Calculated properties

## Ge4SeS3 in #2, In replacing Ge, ordered alloy phase, 2i site with 3 S in the first coordination shell, ⟨d⟩ = 2.44 Å, atoms exchanged with pure-element reservoirs
rev-vdW-DF2 with HSE06 band edges results
remark: not checked against measurements
formation energy for E_F in the middle of the band gap: -0.14 eV
q minimizing the formation energy E_f(q) at E_F = E_g/2 above the VBM: -1 e

## monoclinic As2Se3 in #14, Ni replacing As, at the 4e position coordinated by 3 Se atoms, mean bond length 2.42 Å, optimal growth conditions for incorporation, with Ni and As chemical potentials of -0.76 and -0.11 eV referenced to the pure elements
r²SCAN+rVV10 with HSE06 band edges results
remark: not checked against measurements
formation energy for E_F in the middle of the band gap: 1.27 eV

## galena (PbS) in Fm-3m, Nb on Pb's site, with the pure elements as reservoirs
rev-vdW-DF2 with HSE06 band edges results
remark: not checked against measurements
formation energy for E_F in the middle of the band gap: -0.49 eV
q minimizing the formation energy E_f(q) at E_F = E_g/2 above the VBM: 3 e

## orthorhombic Sb2Se3, Pt replacing Sb, Wyckoff 4c, CN = 6 (Se), d_avg = 2.95 Å, μ_i = μ_i(elemental phase)
r²SCAN+rVV10 with HSE06 band edges results
remark: not checked against measurements
formation energy for E_F in the middle of the band gap: 0.56 eV
q minimizing the formation energy E_f(q) at E_F = E_g/2 above the VBM: -1 e

## ScAl7N8 in #8, interstitial Pt atom, atomically ordered alloy, each species in equilibrium with its pure elemental phase
rev-vdW-DF2 with HSE06 band edges results
remark: a lower state may be missing; not converged with the cell's size; not checked against measurements
formation energy for E_F in the middle of the band gap: 5.42 eV
q minimizing the formation energy E_f(q) at E_F = E_g/2 above the VBM: 0.00 e

## Dy2O3 in Ia-3, Sc on Dy's site, on the 8a site with 6 O neighbours at a mean 2.28 Å, with the pure elements as reservoirs
r²SCAN with HSE06 band edges results
remark: the guest's 4f shell is frozen; not checked against measurements
formation energy for E_F in the middle of the band gap: 0.14 eV
q minimizing the formation energy E_f(q) at E_F = E_g/2 above the VBM: 0.00 e

## MgZnO2 in #26, B replacing Zn, atomically ordered alloy, each species in equilibrium with its pure elemental phase
r²SCAN with HSE06 band edges results
remark: not checked against measurements
formation energy for E_F in the middle of the band gap: -1.63 eV
q minimizing the formation energy E_f(q) at E_F = E_g/2 above the VBM: 1 e

## ZrSiO4 in I41/amd, Ir on Si's site, with the pure elements as reservoirs
r²SCAN with HSE06 band edges results
remark: not converged with the cell's size; not checked against measurements
formation energy for E_F in the middle of the band gap: 10.13 eV
q minimizing the formation energy E_f(q) at E_F = E_g/2 above the VBM: 0.00 e

## HfSiO4 in I41/amd, Au on Si's site, with the pure elements as reservoirs
r²SCAN with HSE06 band edges results
remark: not converged with the cell's size; not checked against measurements
formation energy for E_F in the middle of the band gap: 11.63 eV
q minimizing the formation energy E_f(q) at E_F = E_g/2 above the VBM: -1 e

## GaAl3P4 in #215, Ni replacing Al, atomically ordered alloy, each species in equilibrium with its pure elemental phase
r²SCAN with HSE06 band edges results
remark: not checked against measurements
formation energy for E_F in the middle of the band gap: 2.33 eV
q minimizing the formation energy E_f(q) at E_F = E_g/2 above the VBM: -1 e

## rhombohedral YOF in #166, Cd replacing Y, Δμ_i = 0 for all elements, relative to the elemental phases
rev-vdW-DF2 with HSE06 band edges results
remark: not checked against measurements
formation energy for E_F in the middle of the band gap: 6.77 eV
q minimizing the formation energy E_f(q) at E_F = E_g/2 above the VBM: -1 e

## InAl3P4 in #215, B replacing In, atomically ordered alloy, each species in equilibrium with its pure elemental phase
HSE06 results
remark: not checked against measurements
formation energy for E_F in the middle of the band gap: 1.24 eV
q minimizing the formation energy E_f(q) at E_F = E_g/2 above the VBM: 0.00 e
formation energy in the 0 charge state with the Fermi level at the valence band maximum: 1.24 eV